amorphous InGaZnO4 (a-InGaZnO4), O atom (bonded to 1 In and 2 Ga; 3.28 Å from the defect) at an O vacancy (charge 0; the missing O was bonded to 3 In and 1 Zn; nearest metals In at 1.7 Å, Zn at 1.7 Å, In at 2.3 Å, In at 2.6 Å and Ga at 3.6 Å)
functional: HSE06 on r2SCAN geometries
remark: such values missed their lab check; a learned potential made the glass
C_Q (e²qQ/h) of ¹⁷O: 5.80 MHz